First-principles data

At the DD-PBE0 on HSE06 geometries level, gallium on the hafnium site paired with hydrogen at an interstitial site in ZrHfO4 in Pc (polar orthorhombic phase, Hf and Zr in alternate (001) planes, charge -1, spin 1/2, about C1 symmetry, nucleus: H with 1 O at 1.02 Å, 1 Ga at 1.90 Å and 1 Hf at 2.56 Å, part of the defect, 1.9 Å from the atom with the most spin) (remark: this charge is never the stable one) shows an A_iso(¹H) of 44.9 MHz, an electron–nuclear dipolar coupling A_dip of ¹H (A∥ = A_iso + 2A_dip) of 30.0 MHz and a ∫(ρ↑ − ρ↓) dV over the atom's Voronoi cell of 0.230 electrons.
At the HSE06 ΔSCF level, an Al atom (bonded to 4 O at 1.73 to 1.84 Å and 1 F at 2.10 Å; bonded to the added F; 2.8 Å into the amorphous Al2SiO5 from the interface at the Ga face (0001) of GaN) at a Ga dangling bond (backed by three N) with added F (charge 0; 0.2 Å into the GaN from the interface at the Ga face (0001) of GaN) in a stack of Al2SiO5 on (0001)-oriented GaN (remark: atoms' shifts narrowly missed their lab check; one small model of the interface; the frozen core made Al's shifts 12% off in test molecules) shows an Al 2p chemical shift from the average binding energy in the bulk-like region of the amorphous Al2SiO5 in the absence of the defect of -1.10 eV.
According to ωB97M-V/C-PCM//B3LYP-D4, the aqueous cleavage of the In-N bond of In(OH)2(H2O)-NHIn(OH)2(H2O) (a cluster model of InN) by water (3 further explicit waters, in pure water, hydrolysis) (remark: this method missed its lab check; the metal has fewer neighbors than in many solids, so may react far more easily than its film; the metal may hold too few waters; ωB97M-V's barriers on metals are below measured ones; forms with a further bridge, which can be much lower, were left out) has a Δ‡G at 25 °C (greatest increase from the reactants or any preceding local minimum) of 55.2 kJ/mol and a base-10 logarithm of the per-bond Eyring rate (s⁻¹) in neat water at 25 °C of 3.1.
According to RPBE//rev-vdW-DF2, the reaction SiH3N(CH3)2* → SiH2N(CH3)2* + H* on Si-terminated CoSi2(111) precovered with 5.4 Co per nm² (1.12 nm² cell) (remark: an adsorbed state may be short-lived; it may split as it lands; no saddle was found on the path) has a ΔE_max of the proposed path vs. adsorbed reactant of 0.01 eV.
At the RPBE//r2SCAN+rVV10 level, the etch step (*O)SiF3 + SF4(g) → *OSF3 + SiF4(g) (SF4 breaking the last Si-O back bond; once the site has reacted with 1 HF) on α-quartz SiO2(0001) with 9.7 geminal silanols per nm² (1.44 nm² cell) (remark: r2SCAN+rVV10 missed its lab check on barriers; the saddle may be that of another motion) shows an Ea (from the adsorbed state) of 1.78 eV, a relative TS energy (separated reactants = 0) of 2.03 eV, a reverse activation barrier with respect to the adsorbed final state of 1.19 eV and an overall Ea (max. rise from any state to a later one, incl. desorption) of 2.03 eV.
At the G0W0@ωB97X-D3(BJ)//ωB97X-D3(BJ) level, gaseous Sn(SiMe3)Cl3 (name: trichloro(trimethylsilyl)tin) (remark: not checked against measurements) shows an electron binding energy of occupied level 14, numbered downward from the highest with degenerate levels taken together of 24.3 eV and an electron binding energy of occupied level 15, numbered downward from the highest with degenerate levels taken together of 25.1 eV.
At the RPBE//rev-vdW-DF2 level, the conversion of H2O* + O* into 2 OH* on the Ir(100) slab (remark: a lower minimum lies just before the saddle; the top lies below the separated reactants or products) shows a barrier height from the separately adsorbed reactants of -0.05 eV.
At the r2SCAN+rVV10 level, 2-atom Zn nanocluster on adsorbate-free beta-Mo2N(001) (no reaction with the surface) (remark: this method missed its lab check; the slab's magnetism may be an artefact) shows an energy of the heaped or upright form relative to the flat-lying form of 0.93 eV.